HSE06 hybrid DFT predicts that ordered CuAl<sub>0.5</sub>In<sub>0.5</sub>S<sub>2</sub> (space group C2) has a median photon energy hν for optical transitions of 7.047 eV.
DFT (PBEsol) predicts that ScInCrWO8 (space group P3m1) has a median photon energy hν for optical transitions of 5.671 eV.
AK13 gives Sn2ZnO3 (space group Pmn21) a median photon energy hν for optical transitions of 5.085 eV.
HSE06 hybrid DFT gives Bi1 O14 Sb7 (space group P1) a median photon energy hν for optical transitions of 7.669 eV.
HSE06 hybrid DFT gives MgSO4 (space group F-43m) a median photon energy hν for optical transitions of 15.14 eV.
rev-vdW-DF2 predicts that Al1 B4 P3 Sb2 (space group R3m) has a median photon energy hν for optical transitions of 4.798 eV.
HSE06+BSE predicts that Al1 B1 Na2 S4 (space group C2) has a median photon energy hν for optical transitions of 6.392 eV.
mBJ predicts that FeAl<sub>3</sub> (iron trialuminide) (space group P4<sub>2</sub>/mnm) has a median photon energy hν for optical transitions of 2.779 eV.
r2SCAN meta-GGA predicts that S1 Se1 Sn1 (space group Pmc2<sub>1</sub>) has a median photon energy hν for optical transitions of 5.185 eV.
SCAN0 predicts that Mg4 O16 S3 Te1 (space group P-43m) has a median photon energy hν for optical transitions of 15.45 eV.
mTASK predicts that Al1 B2 Ba1 Ga1 O7 (space group R3) has a median photon energy hν for optical transitions of 15.66 eV.
HSE06 hybrid DFT predicts that As1 Na1 O5 Te1 (space group P-1) has a median photon energy hν for optical transitions of 9.899 eV.